Calculated properties

Calculations on Ti5MoCo4 in P4/mmm (+2.25% isotropic strain within the (001) plane) with EAM (force field) yield a strain-induced change in total energy of 4.478 meV per atom and an average in-plane stress (σxx + σyy)/2 (tensile > 0) of 2.317 GPa.
Calculations on W (wolfram) (uniaxial strain ε = -1.5% along [110]) with MACE-MPA-0 (machine-learned potential) yield a strain-induced change in total energy of 4.513 meV per atom and a uniaxial stress σ (positive in tension) of -6.046 GPa.
With SevenNet-l3i5 (machine-learned potential), we obtain for Cu2CdSiS4 in Pmn21 (+1.5% biaxial strain in the (010) plane, other dimensions held) a strain-induced change in total energy of 4.355 meV per atom and an average in-plane stress (σxx + σyy)/2 (tensile > 0) of 2.307 GPa.
With rev-vdW-DF2, we obtain for SnGeSSe3 in P3m1 (+1.6% isotropic strain within the (0001) plane) (remark: doubtful: it relaxed to a cell whose proportions differ from the given one's by over 8%) a strain-induced change in total energy of 3.465 meV per atom and an average in-plane stress (σxx + σyy)/2 (tensile > 0) of 0.920 GPa.
Calculations on Hf3AuN in Pm-3m (-2% biaxial strain in the (110) plane) with PET-OMat-S (machine-learned potential) yield a strain-induced change in total energy of 12.48 meV per atom and an average in-plane stress (σxx + σyy)/2 (tensile > 0) of -6.059 GPa.
With PET-MAD-S 1.6 (machine-learned potential), we obtain for V2CSb in P63/mmc ((0001) biaxial strain, ε∥ = +4.5%, ε⊥ = 0) a strain-induced change in total energy of 58.29 meV per atom and an average in-plane stress (σxx + σyy)/2 (tensile > 0) of 13.87 GPa.
Calculations on C13H10N4O5 in C2 (-1.5% isotropic strain within the (010) plane) with rVV10 yield a strain-induced change in total energy of 0.546 meV per atom and an average in-plane stress (σxx + σyy)/2 (tensile > 0) of -0.621 GPa.
Calculations on VHfCN in R3m (uniaxial strain ε = -0.75% along [1-100]) with PET-MAD-S 1.6 (machine-learned potential) yield a strain-induced change in total energy of 0.697 meV per atom and a uniaxial stress σ (positive in tension) of -2.864 GPa.
With MACE-MPA-0 (machine-learned potential), we obtain for Zr2TiPt4Si4 in Immm (uniaxial strain ε = +1.2% along [010]) a strain-induced change in total energy of 1.522 meV per atom and a uniaxial stress σ (positive in tension) of 2.459 GPa.
With HSE06+D3(BJ), we obtain for Si2C3 in Imma (+2.4% biaxial strain in the (010) plane, other dimensions held) a strain-induced change in total energy of 25.75 meV per atom and an average in-plane stress (σxx + σyy)/2 (tensile > 0) of 15.49 GPa.
With SCAN, we obtain for VFe2Al in Fm-3m (-1% isotropic strain within the (001) plane) a strain-induced change in total energy of 4.233 meV per atom and an average in-plane stress (σxx + σyy)/2 (tensile > 0) of -5.878 GPa.
With PET-OMAD-S (machine-learned potential), we obtain for Nb3MoRu2 in P4/mmm (+1.5% uniaxial strain along [001]) a strain-induced change in total energy of 2.633 meV per atom and a uniaxial stress σ (positive in tension) of 3.536 GPa.